Computed values

mBJ run on HgZn3S4 (Cm) finished: electron effective mass = 0.26 m_0
HSE06@PBE run on Al6P5As (P3m1) finished: calculated E_g^dir = 3.015 eV
GW (G₀W₀@PBE) run on Ga3AlP4 (Amm2), +0.75% (001) biaxial strain finished: calculated E_g^dir = 2.053 eV
PBE+D3(BJ) run on InGaSSe (P-6m2), -0.75% (0001) biaxial strain finished: length of lattice vector a = 3.780 Å, c-axis length = 16.19 Å, mass per unit volume = 4.900 g/cc, average nearest-neighbor distance ⟨d_NN⟩ = 2.502 Å, d_min(In–first shell) = 2.606 Å, longest In–X distance (X = first-shell neighbor) = 2.777 Å
MACE-MPA-0 (machine-learned potential) run on Pb2TiReO6 (Fm-3m) finished: V/N = 13.0 Å3/atom
PBEsol run on AgScF4 (P4/mmm) finished: V/N = 16.9 Å3/atom
PBEsol run on SnSiO4 (Cmmm), +1.6% uniaxial strain along [100] finished: longest Si–X distance (X = first-shell neighbor) = 1.857 Å, average Poisson strain = -0.326 %
LDA run on Ni7AuIn4 (P2/m) finished: DOS within ~0.4 eV of E_F = 0.706 states/eV per atom
MACE-MPA-0 (machine-learned potential) run on La2HgSnO6 (P4/mmm) (remark: without LO-TO splitting) finished: highest phonon wavenumber at q = 0 (without LO–TO splitting) = 731 cm⁻¹
HSE06@PBE run on Si2N2O (Cmc21), under uniaxial strain of +2% in the [001] direction finished: calculated E_g = 6.35 eV
HSE06@PBE run on α-ZnAl2S4, under uniaxial strain of +1.6% in the [110] direction finished: calculated E_g = 3.24 eV [experiment: unstrained ZnAl2S4 (spinel, Fd-3m): band gap = 3.42 eV]
AM05 run on HfZrO4 (P-4m2) (remark: doubtful: it includes the strain energy of another functional's geometry) finished: heat of formation = -3.53 eV/atom
PBE run on NiSnP2O8 (C2/m) finished: mean distance between the phosphorus site and the 4 closest atoms = 1.558 Å
PBE+U run on Ba2CoIn2O6 (Cm) finished: largest local spin magnetic moment μ_spin = 2.550 μ_B
PBEsol run on GaSe, two-dimensional structure finished: hole effective mass m_h* harmonically averaged over directions = 3.224 m_0, average in-plane Young's modulus of the sheet = 71.16 N/m
r2SCAN run on K3TaNb2O9 (Amm2), +4.5% biaxial strain in the (100) plane finished: electron effective mass = 0.68 m_0